Relaxed structures from a DFT study of a free-standing 0.48 nm diameter [110] nanowire of Al3Zr (I4/mmm); D023 structure, 6 atoms per repeat

They can include metastable forms, forms that only their symmetry keeps from distorting, and reference structures, such as a clean host or a free molecule. Many lattices were held, and may come from another functional.

A wire (4 Al and 2 Zr atoms), relaxed in PBEsol:
6
Lattice="5.654 0 0 0 14.2 0 0 -7.1 12.2976" pbc="T F F"
Al 1.413 3.55 4.919
Al 4.241 3.55 4.919
Al 2.827 1.848 6.513
Al 0 5.252 6.513
Zr 0 2.545 7.015
Zr 2.827 4.556 7.015

A wire (4 Al and 2 Zr atoms), relaxed in r2SCAN:
6
Lattice="5.654 0 0 0 14.2 0 0 -7.1 12.2976" pbc="T F F"
Al 1.414 3.55 4.934
Al 4.241 3.55 4.934
Al 2.827 1.863 6.494
Al 0 5.237 6.494
Zr 0 2.499 7.018
Zr 2.827 4.601 7.018

A wire (4 Al and 2 Zr atoms, net moment 1.8 μB), relaxed in r2SCAN:
6
Lattice="5.654 0 0 0 14.2 0 0 -7.1 12.2976" pbc="T F F"
Al 1.414 3.55 4.9
Al 4.24 3.55 4.9
Al 2.827 1.82 6.466
Al 0 5.28 6.466
Zr 0 2.614 7.08
Zr 2.827 4.486 7.08
